Q: What does ωB97M-V/C-PCM//B3LYP-D4 give for aqueous-phase oxidation by Cl2 of the Si-H bond in silicon modeled as a Si(SiH3)3-H cluster (3 further explicit waters, etchant at 1 mol/L) (remark: this method missed its lab check)?
A: The Gibbs free energy of the reactant complex relative to the separated reactants at 25 °C is 35.7 kJ/mol and the G_rel of the product complex (25 °C, reference: infinitely separated reactants) is -276.1 kJ/mol.

Task: estimate the ωB97M-V/SMD//B3LYP-D4 result for silicon–chlorine bond cleavage by HF in aqueous media on a halogen-etched silicon surface modeled as a Si(SiH3)3–Cl cluster (4 further explicit waters, etchant at 1 mol/L, associative path) (remark: this method missed its lab check).
Answer: Gibbs free energy of the reactant complex relative to the separated reactants at 25 °C 25.7 kJ/mol, activation free energy ΔG‡ from the isolated reactants to TS1 at 25 °C (H transfer with formation of the Si-F bond) 30.4 kJ/mol, ΔGIM relative to the sum of the isolated reactants (adduct intermediate, T = 25 °C) 6.8 kJ/mol, Gibbs energy at 25 °C of the second transition state, where the silicon–chlorine bond breaks, referenced to infinitely separated reactants 34.2 kJ/mol and G_rel of the product complex (25 °C, reference: infinitely separated reactants) -11.9 kJ/mol

Q: What does PBE0-D3(BJ)/SMD//B3LYP-D4 give for the Si–Si cleavage step involving two HF molecules in aqueous silicon etching (cluster model Si(SiH3)2(OH)-SiH3) (3 further explicit waters, etchant at 1 mol/L, its parts already together, associative path) (remark: this method missed its lab check)?
A: The Gibbs free energy of the reactant complex relative to the separated reactants at 25 °C is 24.3 kJ/mol.

Task: estimate the r²SCAN-D4/SMD//B3LYP-D4 result for the aqueous cleavage of the Si-P bond of Si(OH)3-PH2 (a cluster model of phosphorus-doped silicon) by HF (3 further explicit waters, etchant at 1 mol/L, associative path) (remark: this method missed its lab check).
Answer: Gibbs free energy of the reactant complex relative to the separated reactants at 25 °C 13.8 kJ/mol, free energy of TS1 with respect to the isolated reactants at 25 °C (Si–F formation with 2 H transfers) 54.9 kJ/mol, ΔGIM relative to the sum of the isolated reactants (adduct intermediate, T = 25 °C) 29.0 kJ/mol, Gibbs free energy of TS2 (Si–P bond cleavage with H transfer) relative to the separated reactants at 25 °C 39.5 kJ/mol and G_rel of the product complex (25 °C, reference: infinitely separated reactants) -86.6 kJ/mol